compound; space group; method; remark; magnetic moment [μB per atom]
La3InO6; Cmc21; DFT-HSE06; -; 0.00
hexagonal Zr2SbN; No. 194; DFT-r2SCAN; -; 0.00
hexagonal Co3Be3SiB2; No. 189; DFT-PBEsol; -; 0.00
cubic Cd3In; No. 221; r²SCAN+rVV10; -; 0.00
orthorhombic U8NbMo2Tc; No. 47; r²SCAN+rVV10; -; 0.00
tetragonal ordered Ga0.5Al0.5Sb; No. 115; DFT-r2SCAN; -; 0.00
tetragonal BaLa2ZnO5; No. 140; DFT-r2SCAN; -; 0.00
orthorhombic LiGa2AsTe2; No. 36; r²SCAN+rVV10; -; 0.00
tetragonal ordered Sn0.1Ge0.5Si0.4; No. 82; DFT-HSE06; -; 0.00
triclinic NF3·3HF; No. 1; r²SCAN+rVV10; -; 0.00
tetragonal Zr2TaNb6Pb; No. 129; DFT-r2SCAN; -; 0.00
Ti2Ta2WN6; C2/m; DFT-PBEsol; -; 0.00
orthorhombic RbPt2Cd3; No. 63; DFT-r2SCAN; -; 0.00
tetragonal Sr6V5ReO18; No. 123; DFT-r2SCAN; the magnetic order is undecided; 0.00
Zn3GeAs2Se2; P-4m2; r²SCAN+rVV10; -; 0.00
Pt4Ge3SiTe4; R3; r²SCAN+rVV10; -; 0.00
β-tantalum oxide nitride; -; DFT-r2SCAN; -; 0.00
rhombohedral Y2SbTe4; No. 166; vdW-DF-cx; -; 0.00
monoclinic ordered CdSn0.25Ge0.5Si0.25As2; No. 3; r²SCAN+rVV10; -; 0.00
triclinic Fe3Ga2Al6; No. 2; DFT-r2SCAN; -; 0.00
orthorhombic MgIn3SnP5; No. 20; r²SCAN+rVV10; -; 0.00
Au2InSb; Pm; DFT-r2SCAN; -; 0.00
tetragonal Sr3PbMg2Mo2O12; No. 86; DFT-PBEsol; -; 0.00
trigonal RbNa2Sc(PO4)2; No. 164; DFT-r2SCAN; -; 0.00
monoclinic Ba2SrMgTe2S3; No. 11; r²SCAN+rVV10; -; 0.00
trigonal La3AuIn2; No. 164; DFT-r2SCAN; -; 0.00
trigonal Y3C2; No. 164; DFT-r2SCAN; -; 0.00
tetragonal Cu2MgGeTe4; No. 121; DFT-r2SCAN; -; 0.00
tetragonal Zr4O5F; No. 111; DFT-r2SCAN; -; 0.00
tetragonal Ag2GaBSe4; No. 82; DFT-r2SCAN; -; 0.00
orthorhombic RbSc2F7; No. 65; DFT-r2SCAN; -; 0.00
CuAu-ordered GaSb0.5As0.5; No. 115; HSE06+D3; -; 0.00